{"formula": "Au3AgIn", "sg": "P3m1", "case": "(11-20) surface, 4.6 Å film", "xc": "r2SCAN", "remark": "doubtful: it includes the strain energy of another functional's geometry", "surface energy [J/m2]": 0.79}
{"formula": "Al2CuNiPt", "sg": "No. 156", "case": "V_Al (q = 0) (next to 3 Al, 3 Cu, 2 Ni and 3 Pt), 30-atom cell", "xc": "AM05", "density of states within about 0.4 eV of the Fermi level [states/eV per atom]": 0.458}
{"formula": "VTiSi4", "sg": "No. 22", "xc": "r2SCAN", "density of states within about 0.4 eV of the Fermi level [states/eV per atom]": 0.325}
{"formula": "CoFe5Mn2", "sg": "No. 12", "xc": "PBE", "remark": "doubtful: it includes the strain energy of another functional's geometry", "energy of mixing from MnFe3 and MnCo3 in the R-3m structure [meV/atom]": -8.272}